Computed values

Calculations on trigonal Sc$_{4}$Sb$_{2}$SiP [P$\bar{3}$m1] with GGA-PBEsol yield a computed E$_{g}$ of 0.00 eV.
With rVV10, we obtain for monoclinic C$_{10}$H$_{8}$BrN$_{3}$O$_{2}$ [P2$_{1}$/m] ((001)-plane biaxial strain: -1%) a computed E$_{g}$ of 2.15 eV.
Calculations on BaLaO6I [P312] with GGA-PBEsol yield an atomic volume of 17.5 Å^3/atom.
Calculations on alpha-B2O3 [P3121] (+1.5% uniaxial strain along [0001]) with GLLB-SC (remark: doubtful) yield a harmonic average of the effective mass of holes over crystal directions of 3.883 m₀.